First-principles data

Within r2SCAN+rVV10, a-S0.85Ge0.15 (remark: a learned potential made the glass) is found to have a harmonic cV at 500 K of 0.621 J/g·K and a harmonic cV at 600 K of 0.630 J/g·K.
amorphous Fe0.748B0.18Co0.05Nb0.02Ag0.002 alloy was studied in r2SCAN (remark: a learned potential made the glass), where its harmonic cV at 100 K equals 0.230 J/g·K, its harmonic cV at 150 K equals 0.330 J/g·K, its harmonic cV at 200 K equals 0.389 J/g·K, its harmonic cV at 250 K equals 0.425 J/g·K, its harmonic cV at 300 K equals 0.448 J/g·K and its harmonic cV at 400 K equals 0.474 J/g·K.
Within r2SCAN+rVV10, a-As0.31Se0.29Te0.23Ge0.17 (remark: a learned potential made the glass) is found to have a harmonic cV at 500 K of 0.279 J/g·K and a harmonic cV at 600 K of 0.281 J/g·K.
Within r2SCAN+rVV10, a-Te0.39S0.32Si0.29 (remark: a learned potential made the glass) is found to have a harmonic cV at 500 K of 0.348 J/g·K and a harmonic cV at 600 K of 0.353 J/g·K.